Calculations on Sr2Bi2Se7 [Imma, orthorhombic] with MS0 yield a density of states within about 0.4 eV of the Fermi energy of 0.276 states/eV per atom. Calculations on La3TiO4Cl5 [Pnma, orthorhombic] (-3% biaxial strain in the (100) plane) with DFT-PBEsol yield a hole conductivity effective mass (directional harmonic mean) of 0.889 mₑ, an E(ε) − E(0) of 14.84 meV atom⁻¹ and a ⟨σ∥⟩ (tension positive) of -4.364 GPa. Calculations on Y2NbVO8 [I-4m2, tetragonal] (+1% biaxial strain in the (110) plane) with DFT (r2SCAN) yield a computed minimum direct band gap of 3.716 eV. With vdW-DF-C09, we obtain for LiNbRhTl [F-43m, cubic] an E_f of -0.14 eV per atom. With LDA+U+SOC, we obtain for an atomically thin sheet of PuCl3 a conduction band minimum below the vacuum level of 4.54 eV. Calculations on Pb4ZnS5 [I4, tetragonal] with PET-OMAD-S (machine-learned potential) (remark: without LO-TO splitting) yield a highest optical phonon frequency at Γ of 235 1/cm. Calculations on KRuO3 [P21/c, monoclinic] with optPBE-vdW yield a net spin moment of 0.20 μ_B/atom. With optB88-vdW, we obtain for WSTe [P63mc] a computed electronic band gap of 0.57 eV.